{"formula": "scheelite-type ReAgO4", "xc": "r2SCAN", "r2SCAN electronic dielectric constant": 4.52}